DFT results

monoclinic rubidium uranium fluoride (Rb3UF7) [Cm]
functional: HSE06
maximum absolute local magnetic moment on U (atomic-sphere integration): 1.68 Bohr magnetons

trigonal ordered Cs0.5K1.5AuH3 [P-3m1]
functional: r2SCAN shifted to the HSE06 gap
refractive index for 589 nm light polarised normal to the c axis: 1.94
refractive index nc at 589 nm: 1.81

monoclinic C6H7N3O2 [P21/c]
functional: r2SCAN+rVV10
electron occupation of the 2p subshell per carbon atom: 2.7
occupied C 2p band centre relative to the VBM: -5.26 eV
electron occupation of the 1s subshell per hydrogen atom: 0.6
occupied H 1s band centre relative to the VBM: -6.94 eV
electron occupation of the 2p subshell per oxygen atom: 4.4
occupied O 2p band centre relative to the VBM: -3.86 eV

trigonal La3P2Te [P-3m1]
functional: r2SCAN+rVV10
mean atoms-in-molecules (AIM) charge on La: 1.64 e
mean atoms-in-molecules (AIM) charge on P: -1.81 e
mean atoms-in-molecules (AIM) charge on Te: -1.30 e

tetragonal intermetallic Ni3Ir [I4/mmm]
functional: r²SCAN
μ_0M_s: 0.77 T
spin polarization at EF: -50 %

tetragonal KAtCl4 [I4/mcm]
functional: r2SCAN+rVV10 shifted to the HSE06 gap
long-wavelength refractive index: 1.97
clamped-ion dielectric permittivity ε(∞): 3.87
n(589 nm): 2.06
Δn (long-wavelength limit): 0.243
Δn at 589 nm: 0.287
Abbe coefficient: 14

tetragonal Cs2HgBr2F2 [I4/mmm]
functional: r2SCAN+rVV10 shifted to the HSE06 gap
E_onset (direct absorption, α = 1/μm): 4.16 eV
calculated absorption threshold measured from the band-gap energy: 0.78 eV
E_onset (direct absorption, α = 10/μm): 4.64 eV
direct absorption coefficient at 589 nm: 0.00 per μm
theoretical maximum power conversion efficiency of a 0.5 μm thick solar cell from direct absorption: 0.0 %

FeNbF6 [P-1]
functional: r2SCAN+U
C24: -16.3 GPa
C25: 1.1 GPa
C26: 4.2 GPa
C34: 0.0 GPa
C35: -0.3 GPa
C36: 1.6 GPa

Rb3U2TiTe6 [C2/m]
functional: r2SCAN+rVV10
calculated electronic band gap Eg with SOC included: 0.00 eV

tetragonal intermetallic ZrNb2Pd9 [I4/mmm]
functional: r²SCAN
interband part of Im ε(ω) at a photon energy of 3 eV: 34
interband part of Im ε(ω) at a photon energy of 5 eV: 8.4

rhombohedral intermetallic Sc3Fe7Al2 [R-3m]
functional: r²SCAN
electron occupation of the 3d subshell per scandium atom: 1.9
occupied Sc 3d band center relative to the Fermi level: -1.55 eV
electron occupation of the 3d subshell per iron atom: 6.8
occupied Fe 3d band center relative to the Fermi level: -2.20 eV
electron occupation of the 3p subshell per aluminum atom: 2.6
occupied Al 3p band center relative to the Fermi level: -3.20 eV

Ca2Ag2Sn [P4/mbm]
functional: r²SCAN
g(EF): 0.38 per eV per atom